KBiZr2O6 (P4/mmm) by PBEsol -> unit-cell parameter a 4.097 Å, c 8.236 Å, D_calc 6.324 g/cm3, mean nearest-neighbor separation 2.212 Å
BaSnGe3O9 (P-6c2), 8 GPa by PBEsol -> ΔV/V0 -6.688 %